| compound | space group | system | theory | remark | ionization energy [eV] |
|---|---|---|---|---|---|
| alpha-V2O5 | Pmmn | (010) surface, 17.5 Å film | PBE | - | 6.62 |
| CaH$_4$CdO$_4$ | - | neutral hydrogen vacancy defect (site 1 of 2) in a sheet, 20-atom simulation cell | HSE06@PBE | doubtful | 6.14 |
| Si$_2$CGe | P3m1 | (11$\bar{2}$0) slab, film thickness 3.5 Å | PBE | - | 4.82 |
| ilmenite-type MgGeO$_3$ | - | (0001) slab, film thickness 9.2 Å | PBE+rVV10L | - | 5.85 |